Calculated properties

reaction Rh(cyclo[CH2CH2CHCHCH2CHCHCH])(EtCp)* → Rh(EtCp)* + cyclo[CH2CH2CHCHCH2CHCHCH]* on Rh(211)
functional: rev-vdW-DF2
remark: close to its periodic image, so may depend on the cell's size; the barrier may be far too high, as the path may not begin at the reactant's lowest pose
TS Rh···C distance (bond cleavage): 3.12 Å
transition-state imaginary-mode wavenumber with immobile slab atoms, sign dropped: 43 cm⁻¹
q_ads(TS), net Bader charge: -0.31 e
ZPE(TS) − ZPE(reactant state): -0.02 eV

the reaction Rh(CH3CH(CH2)CH3)(CO)2* → Rh(CO)2* + CH3CH(CH2)CH3* on Al/Rh-terminated RhAl(110)
functional: rev-vdW-DF2
TS Rh···C distance (bond cleavage): 2.48 Å
transition-state imaginary-mode wavenumber with immobile slab atoms, sign dropped: 108 cm⁻¹
q_ads(TS), net Bader charge: -1.50 e
ZPE(TS) − ZPE(reactant state): -0.10 eV